| crystal | system | method | remark | ligand-uptake reaction energy [eV] |
|---|---|---|---|---|
| amorphous form of GaF3 | reaction Ga(HCOO)2* + F* + HCOOH(g) → Ga(HCOO)3* + HF(g) at a top Ga atom (originally bonded to 5 F), periodic surface cell, 1.39 nm² in area | ωB97M-V//r2SCAN+rVV10 | not checked against measurements; one site of one small amorphous model | 0.03 |
| F-terminated m-HfO2(-111) (18.3 F nm⁻²) | reaction HfH2* + F* + SiH4(g) → HfH3* + SiH3F(g) at a top Hf atom (originally bonded to 6 F; already out on the surface, 6.3 Å from its lattice site), rebuilt surface structure, A_cell = 1.31 nm² | r2SCAN+rVV10 | not checked against measurements; includes a rearrangement of the surface; the surface has many rebuilt forms, and lower ones may exist; the surface is metastable, as it has a lower form | 0.64 |